Q: What does DFT-PBEsol give for Mg1 Pb4 S2 Se3 (space group R-3m, rhombohedral) (remark: doubtful: the gap is so narrow that the bands may be inverted)?
A: The conduction-band effective mass is 0.22 mₑ.

Task: estimate the DFT-r2SCAN result for Cd1 Pb1 Se2 (space group P63mc, hexagonal) (-4.5% [11-20] uniaxial strain).
Answer: conduction-band effective mass 0.29 mₑ

Q: What does vdW-DF give for As1 C1 F5 N2 O1 Se2 (space group P21/c, monoclinic) (remark: doubtful)?
A: The conduction-band effective mass is 5.16 mₑ.

Task: estimate the DFT (LDA) result for LiNbRuPb (space group F-43m).
Answer: conduction-band effective mass 0.40 mₑ